First-principles data

According to rev-vdW-DF2, the band of the bend of OH bonded to three Hf (mixed with the antisymmetric Mo-O stretch of O bonded to Hf and Mo; motion of the slab's own bonds; the lower in wavenumber of 2 such; one mode per cell) at the reacting site after the step O-H* + O-MoO2Cl* → (O)2MoO2* + HCl (earlier: MoO2Cl2 binds at O-H and loses Cl as HCl) on hydroxylated monoclinic HfO2(-111), with 2.3 terminal OH and 2.3 bridging OH per nm² (1.3 nm² cell) (remark: such values missed their lab check in r2SCAN+rVV10; other bonds also changed, which the equation doesn't show; the product may have lower forms; less sure, as it couples to atoms that were held) has a harmonic vibrational wavenumber ν̃ of 629 cm-1.
According to RPBE on rescaled r2SCAN geometries, one B atom captured by the Al monovacancy in cubic AlSc (Pm3̄m, No. 221) (remark: not checked against measurements) has a common logarithm of the vacancy content per matrix atom that puts half of the B in B–vacancy complexes at 100 °C of -7.3, a common logarithm of the vacancy content per matrix atom that puts half of the B in B–vacancy complexes at 400 °C of -4.4 and a common logarithm of the vacancy content per matrix atom that puts half of the B in B–vacancy complexes at 800 °C of -3.1.